Ti₂Ni₃ intermetallic (space group Cmcm), (001) slab, 6.4 Å thick
functional: DFT-PBEsol
work function: 4.29 eV

Sn₄BiTe₅ (tin bismuth telluride) (space group R3̄m), neutral vacancy on the Sn sublattice (V_Sn) (site 1 of 2), vs. pure elements, 30 atoms/cell
functional: DFT-HSE06
remark: doubtful: it includes the strain energy of another functional's geometry
defect formation energy: -0.98 eV

silver(II) sulfate (space group I4̄), Se at the O position (Se_O), 1-in-16 replacement
functional: vdW-DF2
remark: doubtful: it includes the strain energy of another functional's geometry
substitution energy: 1.81 eV

MnFe2ZnN (space group P4/mmm), Co substituting for Fe, 1 in 12
functional: DFT-PBEsol
lattice constant a: 3.712 Å
lattice constant c: 3.698 Å
mean distance from the doped site to its 2 nearest neighbours: 1.859 Å
change in volume per atom: 0.052 %

chalcopyrite copper indium sulfide, B at the In position (B_In), 1-in-8 replacement
functional: DFT-HSE06
computed widest gap near the Fermi level: 1.488 eV
computed gap between filled and empty levels: 1.488 eV
expt.: undoped CuInS2 (chalcopyrite, I-42d): band gap 1.55 eV

MgZrNb₂O₈ (magnesium zirconium niobium oxide) (space group P2), Y at the Zr position (Y_Zr), 1-in-4 replacement
functional: r²SCAN+rVV10
net spin moment of the cell: 1 μB
largest spin moment on one atom: 0.203 μB

Ba₂AgSi (barium silver silicide) (space group R3m), (112̄0) slab, 9.1 Å thick
functional: HSEsol
remark: doubtful: it includes the strain energy of another functional's geometry
surface energy: 0.58 J/m²

Ba4In2O (space group P21/m)
functional: DFT-r2SCAN
density of states within about 0.4 eV of the Fermi level: 0.723 states/eV per atom

HfNb₂B₄ (hafnium niobium boride) (space group Immm), (010) slab, 8.3 Å thick
functional: DFT-HSE06
density of states within about 0.2 eV of the Fermi level: 0.413 states/eV per atom

In₃N₂P (space group Cc), Se at the P position (Se_P), 1-in-6 replacement
functional: BEEF-vdW
remark: doubtful: it includes the strain energy of another functional's geometry
substitution energy: -0.39 eV

D019 trititanium aluminide, Pb at the Ti position (Pb_Ti), 5.56% Pb doping
functional: TPSS
computed gap between filled and empty levels: 0.000 eV

NbPd₅Ag₂ intermetallic (space group Fmmm)
functional: DFT-HSE06
volume: 15.7 Å³ per atom

SrIrCoB₂ (strontium iridium cobalt boride) (space group I4̄m2), (100) slab, 7.5 Å thick
functional: r²SCAN+rVV10
work function: 4.06 eV

Ag₂IrF₆ (silver iridium fluoride) (space group P3̄1m)
functional: DFT-r2SCAN
density of states within about 0.4 eV of the Fermi level: 0.487 states/eV per atom
spin polarisation near the Fermi level: -73.00 %
largest spin moment on one atom: 0.531 μB

Ba₃ScBi₂O₉ (barium scandium bismuth oxide) (space group P3̄m1), neutral vacancy on the Ba sublattice (V_Ba) (site 2 of 2), vs. pure elements, 30 atoms/cell
functional: DFT-r2SCAN
defect formation energy: 7.65 eV

Ca₂Pt₃NiGe₄ (calcium platinum nickel germanide) (space group P4̄m2), neutral antisite Ni on the Pt sublattice (Ni_Pt) (5-fold site), 30-atom host supercell
functional: DFT-r2SCAN
density of states within about 0.4 eV of the Fermi level: 0.478 states/eV per atom